Within LDA, Lu-doped wurtzite Al₀.₆₇Sc₀.₃₃N with Lu on 16.7% of cation sites (stress-free, single Al₂₄Sc₁₆Lu₈N₄₈ special quasirandom structure, collective polarization reversal through the hexagonal-BN-like intermediate) (remark: the same calculation in r2SCAN+rVV10 missed its lab check; real films switch at far lower fields) is found to have an intrinsic coercive field from the path's steepest slope (forward) of 5.0 MV/cm and an intrinsic coercive field from the path's steepest slope (backward) of 5.2 MV/cm.